PBEsol+D3(BJ) gives rubidium potassium lithium selenide (RbKLi2Se2) (P4mm, No. 99) (+1.5% biaxial strain in the (110) plane) a total energy per atom referenced to zero strain of 2.159 meV per atom and an average in-plane stress (tensile positive) of 0.961 GPa. DFT (r2SCAN) predicts that cristobalite-type PNO (I212121, No. 24) (-2% biaxial strain in the (010) plane) has a maximum first-shell N–neighbour separation r_max of 1.559 Å and a strain perpendicular to the (010) plane of 0.122 %.